DFT results

CsAlS4 (P4/ncc)
functional: HSE06
theoretical minimum direct energy gap: 3.22 eV
theoretical band gap including spin-orbit coupling: 3.05 eV

BeTe (P63mc)
functional: HSE06
theoretical minimum direct energy gap: 3.76 eV
theoretical band gap including spin-orbit coupling: 2.55 eV
ρ: 5.08 g/cm³
formation energy ΔE_cp relative to the most competing phases: -498 meV/atom
expt.: BeTe (F-43m): smallest direct gap = 4.1 eV (298 K); BeTe (zinc blende, F-43m): band gap = 2.8 eV (300 K, indirect, optical reflection); BeTe (zincblende, F-43m): density = 5.09 g/cm³ (calculated density)

HgZn4TeSe4 (Imm2)
functional: r2SCAN+rVV10
theoretical minimum direct energy gap: 0.61 eV

CuZnBeAlTe4 (I-4)
functional: HSE06
theoretical minimum direct energy gap: 2.59 eV
theoretical band gap including spin-orbit coupling: 2.33 eV